Simulation summary

Q: What does HSE06 give for Ga_Ge (next to 1 Ge, 3 Hf and 5 Mo) in Hf₂Mo₃Ge₄ (P2₁/c) (substituted fraction x = 1/16) (remark: doubtful: it includes the strain energy of another functional's geometry)?
A: The ΔE_sub is -0.16 eV.